Computed values

## tetragonal Mn4OF6 [P42/nmc]
r²SCAN+U and HSE06 results
strongest infrared line: 227 cm-1
strongest infrared line's intensity: 1086 km/mol
total infrared intensity: 3289 km/mol
highest polar longitudinal frequency: 556 cm-1

## monoclinic VF3·2H2O [P21/c]
r²SCAN+U+rVV10 and HSE06 results
strongest infrared line: 3348 cm-1
strongest infrared line's intensity: 1424 km/mol
total infrared intensity: 9092 km/mol
highest polar longitudinal frequency: 3494 cm-1